HSE06-D3(BJ)//r²SCAN+rVV10 run on Si(001)-(2×1)-H surface, reaction SnH4(g) + H* → SnH3* + H2(g) (exchange with a surface group; the molecule's Sn atom gives one of its own H atoms to the leaving group, and takes the surface's) at a surface Si atom, 2.36 nm² surface cell (remark: not checked against measurements) finished: adsorption energy before reaction, E(adsorbed) − E(separated) = -0.37 eV, energy change on going from the separated reactants to the separated products = -0.62 eV, product-complex energy relative to the separated reactants (products adsorbed, not yet desorbed) = -0.67 eV, product desorption energy = 0.05 eV
ωB97M-V//r²SCAN+rVV10 with a CCSD(T) cluster correction run on OH-covered a-SiO₂ with 4.1 OH nm⁻², reaction O-H* + Si(nPr)(OMe)3 → O-Si(nPr)(OMe)2* + MeOH (first ligand exchange), 1.45 nm² surface cell (remark: not checked against measurements; one patch of a glass that a learned potential made) finished: adsorption energy before reaction, E(adsorbed) − E(separated) = -1.47 eV, energy change on going from the separated reactants to the separated products = -0.96 eV, product-complex energy relative to the separated reactants (products adsorbed, not yet desorbed) = -1.45 eV, product desorption energy = 0.50 eV
ωB97M-V//r²SCAN+rVV10 with a CCSD(T) cluster correction run on H-covered Si(001)-2×1, reaction PH3(g) + H* → PH2* + H2(g) (exchange with a surface group; the two bonds swap partners) at a surface Ge atom next to Si, 2.36 nm² cell (remark: not checked against measurements) finished: adsorption energy before reaction, E(adsorbed) − E(separated) = -0.28 eV, energy change on going from the separated reactants to the separated products = -0.28 eV, product-complex energy relative to the separated reactants (products adsorbed, not yet desorbed) = -0.32 eV, product desorption energy = 0.04 eV